Calculated properties

- amorphous SiO2 with 4.1 OH per nm², RuO4 adsorbed on a full inhibitor layer of 1,2,4-triazole (bound by triazole + OH* → C2H2N3* + H2O; 3.4 per nm²), less one molecule per cell,, 1.45 nm² cell, gas at 10 Pa: transition-state theory on HSE06-D3(BJ)//r²SCAN+rVV10 (remark: not checked against measurements; one patch of a glass that a learned potential made; the slab has a lower form; with estimated vibrations) log10 θ_eq of the intact molecule at 250 °C, neglecting reactions -7.0
- bare W(110) surface, tricarbonyl(trimethylenemethane)ruthenium adsorbed on a full inhibitor layer of ethanol (bound by EtOH → C2H5O* + ½ H2; 6.7 per nm²), surface cell area 1.48 nm², p = 10 Pa: transition-state theory on optB88-vdW//r²SCAN+rVV10 (remark: not checked against measurements; with estimated vibrations) log10 θ_eq of the intact molecule at 250 °C, neglecting reactions -9.4
- bare Cu(111), bis(ethylcyclopentadienyl)ruthenium adsorbed on a full inhibitor layer of benzenethiol (bound by PhSH → C6H5S* + ½ H2; 5.4 per nm²), 1.48 nm² cell, gas at 10 Pa: transition-state theory on r²SCAN+rVV10 (remark: not checked against measurements; with estimated vibrations) log10 θ_eq of the intact molecule at 250 °C, neglecting reactions -9.3
- amorphous Si₃N₄ with 4.3×10¹⁴ cm⁻² NH₂ and 4.3×10¹⁴ cm⁻² NH, MoCl5 adsorbed on a full inhibitor layer of 2,2,6,6-tetramethyl-3,5-heptanedione (enol) (bound by Hthd + NH2* → C11H19O2* + NH3; 1.7 per nm²), surface cell area 1.16 nm², p = 10 Pa: transition-state theory on HSE06-D3(BJ)//r²SCAN+rVV10 (remark: not checked against measurements; its electronic state is in doubt; one patch of a glass that a learned potential made; the slab has a lower form; with estimated vibrations) log10 θ_eq of the intact molecule at 400 °C, neglecting reactions -8.6
- a-HfO₂ slab with 6.7 surface OH per nm², tetrakis(dimethylamido)hafnium adsorbed on a full inhibitor layer of (dimethylamino)trimethylsilane (bound by SiMe3(NMe2) + H* → SiC3H9* + C2H7N; 2.5 per nm²), surface cell area 1.19 nm², p = 10 Pa: transition-state theory on ωB97M-V//r²SCAN+rVV10 (remark: not checked against measurements; one patch of a glass that a learned potential made; with estimated vibrations) log10 θ_eq of the intact molecule at 250 °C, neglecting reactions -5.5
- bare Si(100), with buckled dimers (p(2×2)), SiHCl3 adsorbed, 1.18 nm² cell, gas at 10 Pa: transition-state theory on optB88-vdW//r²SCAN+rVV10 (remark: not checked against measurements) log10 θ_eq of the intact molecule at 250 °C, neglecting reactions -7.4
- a-Al₂O₃ slab with 7.2 surface OH per nm², MoCl5 adsorbed on a full inhibitor layer of methanesulfonic acid (bound by MeSO3H + OH* → CH3SO3* + H2O; 3.6 per nm²), less one molecule per cell,, surface cell area 1.11 nm², p = 10 Pa: transition-state theory on rev-vdW-DF2//r²SCAN+rVV10 (remark: not checked against measurements; one patch of a glass that a learned potential made; the adsorbed precursor has a lower state, perhaps behind a barrier; the slab has a lower form; with estimated vibrations) log10 θ_eq of the intact molecule at 400 °C, neglecting reactions -6.6
- a-TiO₂ slab with 4.1 surface OH per nm², MoO2Cl2 adsorbed on a full inhibitor layer of aniline (bound by aniline + OH* → C6H6N* + H2O; 2.7 per nm²), surface cell area 1.46 nm², p = 10 Pa: transition-state theory on HSE06-D3(BJ)//r²SCAN+rVV10 (remark: not checked against measurements; one patch of a glass that a learned potential made; with estimated vibrations) log10 θ_eq of the intact molecule at 400 °C, neglecting reactions -1.6
- pristine TiN(100), tricarbonyl(cycloheptatriene)molybdenum adsorbed on a full inhibitor layer of acetic acid (bound by AcOH → C2H3O2* + ½ H2; 5.6 per nm²), less one molecule per cell,, surface cell area 1.78 nm², p = 10 Pa: transition-state theory on rev-vdW-DF2//r²SCAN+rVV10 (remark: not checked against measurements; with estimated vibrations) log10 θ_eq of the intact molecule at 250 °C, neglecting reactions -7.6
- amorphous InGaZnO4 with 6.9 OH per nm², bis(ethylcyclopentadienyl)ruthenium adsorbed on a full inhibitor layer of (dimethylamino)trimethylsilane (bound by SiMe3(NMe2) + H* → SiC3H9* + C2H7N; 3.4 per nm²), less one molecule per cell,, 1.16 nm² cell, gas at 10 Pa: transition-state theory on optB88-vdW//r²SCAN+rVV10 (remark: not checked against measurements; one patch of a glass that a learned potential made; the slab has a lower form; with estimated vibrations) log10 θ_eq of the intact molecule at 250 °C, neglecting reactions -5.4
- bare Mo(110) surface, MoO2Cl2 adsorbed on a full inhibitor layer of butyl(dimethylamino)dimethylsilane (bound by SiMe2(nBu)(NMe2) → SiC8H20N* + ½ H2; 2.0 per nm²), less one molecule per cell,, surface cell area 1.54 nm², p = 10 Pa: transition-state theory on r²SCAN+rVV10 (remark: not checked against measurements; with estimated vibrations) log10 θ_eq of the intact molecule at 400 °C, neglecting reactions 0.0
- hydroxylated m-ZrO₂(1̄11) slab carrying 4.5 bridging OH per nm², tricarbonyl(2,3-dimethylbutadiene)ruthenium adsorbed, surface cell area 1.33 nm², p = 10 Pa: transition-state theory on r²SCAN+rVV10 (remark: not checked against measurements) log10 θ_eq of the intact molecule at 250 °C, neglecting reactions -5.8
- bare cubic TaN(100), distorted, MoF6 adsorbed, surface cell area 1.54 nm², p = 10 Pa: transition-state theory on r²SCAN+rVV10 (remark: not checked against measurements; a structure isn't fully relaxed; the ideal slab's distortion is peculiar to this cell) log10 θ_eq of the intact molecule at 250 °C, neglecting reactions 0.0
- bare Ru(0001) surface, tetraisopropoxohafnium adsorbed, surface cell area 1.57 nm², p = 10 Pa: transition-state theory on rev-vdW-DF2//r²SCAN+rVV10 (remark: this method missed its lab check on desorption) log10 θ_eq of the intact molecule at 250 °C, neglecting reactions 0.0
- wurtzite CoO(0001) with 5.7 bridging OH per nm² (a model of cobalt's native oxide), MoO2Cl2 adsorbed on a full inhibitor layer of acetic acid (bound by AcOH + OH* → C2H3O2* + H2O; 5.7 per nm²), 1.40 nm² cell, gas at 10 Pa: transition-state theory on rev-vdW-DF2//r²SCAN+rVV10 (remark: not checked against measurements; its electronic state is in doubt; this method nearly closes the oxide's gap; with estimated vibrations) log10 θ_eq of the intact molecule at 400 °C, neglecting reactions -10.6